Calculations on Na2AgTiF8 (Cmmm) with r²SCAN yield a magnetic moment of 0.00 μB per atom.
With r²SCAN, we obtain for Rb$_2$CuHgF$_6$ (I4/mmm) a magnetic moment of 0.10 μB per atom.
Calculations on Co$_2$Rh$_7$ (P$\bar{3}$1m) with r²SCAN yield a magnetic moment of 0.00 μB per atom.
With r²SCAN, we obtain for CoSn$_3$ (P2$_1$/m) a magnetic moment of 0.24 μB per atom.
Calculations on Sc$_{12}$Co$_5$Sn (Immm) with r²SCAN yield a magnetic moment of 0.02 μB per atom.
With r2SCAN+U+rVV10, we obtain for Cs2KVI6 (C2/m) a magnetic moment of 0.20 μB per atom.
Calculations on YCoB$_4$ (I4/mmm) with r²SCAN yield a magnetic moment of 0.00 μB per atom.
With r²SCAN, we obtain for Ag$_6$HgF$_{12}$ (R$\bar{3}$) a magnetic moment of 0.21 μB per atom.
With r2SCAN+rVV10, we obtain for KCuAm$_2$Se$_4$ (Cmcm) a magnetic moment of 1.50 μB per atom.
With r²SCAN, we obtain for Mg$_2$Co$_3$Zn (R$\bar{3}$m) a magnetic moment of 0.70 μB per atom.
With r²SCAN, we obtain for CoTi$_6$N$_3$ (P2$_1$/m) a magnetic moment of 0.00 μB per atom.
Calculations on BaAg$_2$F$_5$ (C2/m) with r2SCAN+rVV10 yield a magnetic moment of 0.00 μB per atom.